DFT results

## MoCl4 on Si-terminated hexagonal MoSi2(10-11)
optB88-vdW//rev-vdW-DF2 results
remark: the same calculation in rev-vdW-DF2 missed its lab check on binding energies; the surface itself rearranges; some starts fell apart, so it may be short-lived
harmonic ΔG_ads at 200 °C, 10 Pa: -0.99 eV
harmonic ΔG_ads at 300 °C, 10 Pa: -0.71 eV
harmonic ΔG_ads at 400 °C, 10 Pa: -0.42 eV

## CCHCHC(CH)CHC* + O* → CCHCHC(C)CHC* + OH* on Ru(0001)
r2SCAN+rVV10//rev-vdW-DF2 results
remark: the same calculation in rev-vdW-DF2 missed its lab check
energy barrier measured from the isolated adsorbed reactants: 1.65 eV

## bulk AgCl in Fm-3m, etch reaction AgCl(s) + HNMe2(g) → Ag(NMe2)(g) + HCl(g)
r2SCAN+rVV10 results
energy of the overall reaction per atom removed: 4.14 eV

## TiBr4 adsorption complex on Si0.5Ge0.5(100)-(2x1) at an hydrogen coverage of one atom per dimer atom, adsorbed as the whole molecule, 0.82 per square nanometre
rev-vdW-DF2//r2SCAN+rVV10 results
remark: not checked against measurements; one random arrangement of the alloy
adsorbate binding energy E_b (more negative = stronger binding): -0.38 eV